- Sr2CrWO6 [P21/c, #14]: r2SCAN+U field gradient Vzz (Sr) -2.28 ×10²¹ V/m², field gradient's asymmetry (Sr) 0.36, quadrupole coupling size (Sr) 16.8 MHz, highest NQR line (Sr) 2.77 MHz, field gradient Vzz (Cr) 3.22 ×10²¹ V/m², field gradient's asymmetry (Cr) 0.43
- Rb2SnCl4F2 [C2/m, #12]: r2SCAN+rVV10 field gradient Vzz (Rb) -2.78 ×10²¹ V/m², field gradient's asymmetry (Rb) 0.91, quadrupole coupling size (Rb) 8.97 MHz, highest NQR line (Rb) 5.07 MHz, field gradient Vzz (Sn) -4.94 ×10²¹ V/m², field gradient's asymmetry (Sn) 0.09
- CsCePdS3 [P21/m, #11]: r2SCAN+rVV10 field gradient Vzz (Cs) -6.94 ×10²¹ V/m², field gradient's asymmetry (Cs) 0.54, quadrupole coupling size (Cs) 0.576 MHz, highest NQR line (Cs) 0.120 MHz
- Hf3GeCN [P-3m1, #164]: DFT (r2SCAN) field gradient Vzz (Ge) -18.6 ×10²¹ V/m², field gradient's asymmetry (Ge) 0.00, quadrupole coupling size (Ge) 88.2 MHz, highest NQR line (Ge) 14.7 MHz, field gradient Vzz (C) 0.46 ×10²¹ V/m², field gradient's asymmetry (C) 0.00
- silver(I) nitrite [C2, #5]: r2SCAN+rVV10 field gradient Vzz (Ag) 13.4 ×10²¹ V/m², field gradient's asymmetry (Ag) 0.88, field gradient Vzz (N) -9.39 ×10²¹ V/m², field gradient's asymmetry (N) 0.19, quadrupole coupling size (N) 4.64 MHz, highest NQR line (N) 3.70 MHz
- Cs2NbNiS4 [Fddd, #70]: r2SCAN+rVV10 field gradient Vzz (S) 4.24 ×10²¹ V/m², field gradient's asymmetry (S) 0.03, quadrupole coupling size (S) 7.11 MHz, highest NQR line (S) 3.55 MHz
- AlTi4Te8 [F-43m, #216]: r2SCAN+rVV10 field gradient Vzz (Al) -0.58 ×10²¹ V/m², field gradient's asymmetry (Al) 0.00, quadrupole coupling size (Al) 2.07 MHz, highest NQR line (Al) 0.621 MHz, field gradient Vzz (Ti) -2.68 ×10²¹ V/m², field gradient's asymmetry (Ti) 0.71
- ordered FrBr0.375Cl0.625 [R-3m, #166]: r2SCAN+rVV10 field gradient Vzz (Br) 0.35 ×10²¹ V/m², field gradient's asymmetry (Br) 0.87, quadrupole coupling size (Br) 2.59 MHz, highest NQR line (Br) 1.45 MHz
- BaSr(SeO4)2 [R-3]: DFT (r2SCAN) field gradient Vzz (Ba) -6.28 ×10²¹ V/m², field gradient's asymmetry (Ba) 0.00, quadrupole coupling size (Ba) 35.8 MHz, highest NQR line (Ba) 17.9 MHz, field gradient Vzz (Sr) -1.21 ×10²¹ V/m², field gradient's asymmetry (Sr) 0.00
- Ba2Mg4AgIn3 [P-4m2, #115]: DFT (r2SCAN) field gradient Vzz (Ba) -3.16 ×10²¹ V/m², field gradient's asymmetry (Ba) 0.68, quadrupole coupling size (Ba) 18.0 MHz, highest NQR line (Ba) 9.68 MHz, field gradient Vzz (Ag) 9.41 ×10²¹ V/m², field gradient's asymmetry (Ag) 0.00
- Mg2Pt4ZnSi3 [P-4m2, #115]: DFT (r2SCAN) field gradient Vzz (Mg) 2.03 ×10²¹ V/m², field gradient's asymmetry (Mg) 0.13, quadrupole coupling size (Mg) 9.77 MHz, highest NQR line (Mg) 2.92 MHz, field gradient Vzz (Zn) -2.06 ×10²¹ V/m², field gradient's asymmetry (Zn) 0.00
- BiCoTeO6 [P-31c, #163]: r2SCAN+U field gradient Vzz (Bi) -15.2 ×10²¹ V/m², field gradient's asymmetry (Bi) 0.00, quadrupole coupling size (Bi) 156 MHz, highest NQR line (Bi) 25.9 MHz, field gradient Vzz (Co) -0.26 ×10²¹ V/m², field gradient's asymmetry (Co) 0.00
- Sr2YZrAs4 [P2/m, #10]: r2SCAN+rVV10 field gradient Vzz (Y) 0.80 ×10²¹ V/m², field gradient's asymmetry (Y) 0.68, field gradient Vzz (Zr) -1.81 ×10²¹ V/m², field gradient's asymmetry (Zr) 0.42, quadrupole coupling size (Zr) 7.68 MHz, highest NQR line (Zr) 2.23 MHz
- TaPd9Zn2 [P4/mmm, #123]: DFT (r2SCAN) field gradient Vzz (Ta) -1.99 ×10²¹ V/m², field gradient's asymmetry (Ta) 0.00, quadrupole coupling size (Ta) 153 MHz, highest NQR line (Ta) 32.7 MHz, field gradient Vzz (Zn) 0.52 ×10²¹ V/m², field gradient's asymmetry (Zn) 0.00
- CuAuAl [I4mm, #107]: DFT (r2SCAN) field gradient Vzz (Cu) -3.13 ×10²¹ V/m², field gradient's asymmetry (Cu) 0.00, quadrupole coupling size (Cu) 16.7 MHz, highest NQR line (Cu) 8.33 MHz, field gradient Vzz (Al) -0.76 ×10²¹ V/m², field gradient's asymmetry (Al) 0.00
- VSbSe3 [Pnma]: r2SCAN+rVV10 field gradient Vzz (V) 1.97 ×10²¹ V/m², field gradient's asymmetry (V) 0.54, quadrupole coupling size (V) 2.48 MHz, highest NQR line (V) 0.514 MHz, field gradient Vzz (Sb) -22.2 ×10²¹ V/m², field gradient's asymmetry (Sb) 0.25